DFT results

Calculations on an In atom (neighbours O at 2.06, 2.07, 2.07 and 2.13 Å; nearest metal In at 3.24 Å; 2.23 Å from the defect) at an O vacancy (charge +2; the missing O was bonded to 3 In; nearest metals In at 2.2 Å, In at 2.5 Å, Ga at 2.7 Å, Zn at 2.7 Å and Zn at 2.8 Å) in amorphous multicomponent oxide with In, Ga and Zn cations in a mole ratio of 2:1:1 with HSE06 ΔSCF on r²SCAN geometries (remark: not checked against measurements; a learned potential made the glass; includes a lasting rearrangement of the glass; without the cell's charged background, about 0.2 eV higher per unit of positive charge) yield an In 3d binding energy relative to the average for indium in the defect-free film of 0.75 eV.
With LAK ΔSCF on r²SCAN geometries, we obtain for an In atom (with a share of the trapped electrons; neighbours O at 2.14, 2.14, 2.20 and 2.31 Å; nearest metal Ga at 2.78 Å; 1.9 Å from the defect) at an O vacancy (charge 0; the missing O was bonded to 1 In, 1 Ga and 1 Zn; nearest metals Ga at 1.5 Å, In at 1.9 Å, Zn at 2.2 Å, Ga at 3.3 Å and Ga at 3.4 Å) in low-density amorphous InGaZnO4 (4.75 g/cm³) (remark: not checked against measurements; a learned potential made the glass) an In 3d binding energy relative to the average for indium in the defect-free film of -0.97 eV.
Calculations on an In atom (neighbours O at 2.02, 2.07, 2.10 and 2.10 Å; nearest metal Ga at 3.13 Å; 2.7 Å from the defect) at an O vacancy (charge +2; the missing O was bonded to 3 In; nearest metals In at 2.6 Å, In at 2.6 Å, In at 2.7 Å, In at 3.1 Å and In at 3.5 Å) in amorphous multicomponent oxide with In, Ga and Zn cations in a mole ratio of 3:1:1 with r²SCAN ΔSCF (remark: not checked against measurements; a learned potential made the glass; without the cell's charged background, about 0.2 eV higher per unit of positive charge) yield an In 3d binding energy relative to the average for indium in the defect-free film of 0.71 eV.
Calculations on an In atom (neighbours O at 2.16, 2.18, 2.18, 2.20, 2.23 and 2.34 Å; nearest metal Zn at 3.03 Å) in indium zinc oxide (amorphous, 1 In per 3 Zn) (sample 4, generated by quenching, no defect introduced) with HSE06 ΔSCF on r²SCAN geometries (remark: not checked against measurements; a learned potential made the glass) yield an In 3d binding energy relative to the average for indium in the defect-free film of -0.04 eV.